DFT results

[r²SCAN] Ta2Mo3 in I4/mmm: bulk modulus = 248 GPa